Computed values

compound  system  method  remark  energy relative to the same capacitor with a polar film [meV per formula unit]  part of the energy relative to the polar capacitor that comes from the two interfaces and the field [J/m²]
Ta-terminated TaN(111) / ZrO2 (001) (monoclinic, space group P21/c) / Ta-terminated TaN(111) capacitor with shorted electrodes  8 cation planes thick, clamped to the polar phase's lattice, twofold axis a along the polar phase's long axis, rock-salt TaN strained to fit the film, abrupt single-domain model  r2SCAN+rVV10  not checked against measurements; an electrode reconstructed in the reference capacitor  -22  0.08